r²SCAN+rVV10 gives BMe3 adsorbed on bare W(110) (molecular adsorption, coverage 0.88 nm⁻²) a shortest bond from adsorbate B to surface W of 2.45 Å, a shortest bond from adsorbate C to surface W of 2.42 Å, a shortest bond from adsorbate H to surface W of 1.97 Å, a largest change in B-C bond length on adsorption of 0.085 Å and a largest change in C-H bond length on adsorption of 0.073 Å.